{"compound": "CaPtSb (calcium platinum antimonide)", "space_group": "Pnma, #62", "system": "substitutional As on the Sb site (AsSb), 25% As-doped", "method": "DFT-HSE06", "N(E) within ~0.4 eV of EF [states/eV per atom]": 0.335}
{"compound": "Mn2FeAs (manganese iron arsenide)", "space_group": "F-43m, #216", "system": "neutral Mn vacancy (VMn) (next to 4 Fe and 4 Mn), 32-atom host supercell", "method": "DFT-PBEsol", "remark": "doubtful", "N(E) within ~0.4 eV of EF [states/eV per atom]": 0.706, "spin polarization around the Fermi energy [%]": 61.13, "net spin magnetisation per cell [μB]": 17.02, "maximum spin magnetic moment on a single atom [μB]": 2.539}